molecule of O2 occupying an interstice of an amorphous InGaZnO4 network quenched at 3 kelvin per picosecond, next to a void, where at charge 0 it settles as molecular O2 in the triplet state, both O atoms lacking bonds to metal cations; HISS (remark: a learned potential made the glass; not checked against measurements, and a related check on crystals missed; one site in one model; includes a lasting rearrangement of the glass); transition level ε(2-/0) measured down from the CBM: 0.68 eV; transition level ε(-/0) measured down from the CBM: 0.82 eV; transition level ε(2-/-) measured down from the CBM: 0.53 eV